Calculated properties

orthorhombic Al3Cu3Co (Imm2, No. 44)
functional: TPSS
near-Fermi-level density of states (DOS, window half-width ≈ 0.2 eV): 0.378 states/eV per atom